Calculated properties

Calculations on uranium monoxide [P6_3/mmc, No. 194] with r2SCAN yield a magnetic moment of 0.00 μ_B/atom. With r2SCAN, we obtain for UCrB4 [Pbam, No. 55] a magnetic moment of 0.00 μ_B/atom. Calculations on potassium nickel trichloride [Pnma, No. 62] with r²SCAN+U+rVV10 yield a magnetic moment of 0.00 μ_B/atom. Calculations on Fe3Co4Al [Im-3m, No. 229] with PBE yield a magnetic moment of 1.77 μ_B/atom. With r2SCAN, we obtain for Y3Si2O8Cl [Pnma, No. 62] a magnetic moment of 0.00 μ_B/atom. With PBE, we obtain for ZnB2S4 [I-4, No. 82] a magnetic moment of 0.00 μ_B/atom. Calculations on Fe2MoO6 [I4/mmm, No. 139] with PBE yield a magnetic moment of 0.00 μ_B/atom. Calculations on CsPtAg [P63/mmc] with r2SCAN yield a magnetic moment of 0.00 μ_B/atom. Calculations on barium yttrium oxide [Cmcm, No. 63] with PBE yield a magnetic moment of 0.00 μ_B/atom. With r2SCAN, we obtain for Rb2Fe5O9 [P-3m1] a magnetic moment of 0.00 μ_B/atom. With PBE, we obtain for Eu4O3Br2 [P-3m1, No. 164] a magnetic moment of 3.11 μ_B/atom. With r2SCAN, we obtain for iron dioxide [P2/c, No. 13] a magnetic moment of 0.00 μ_B/atom.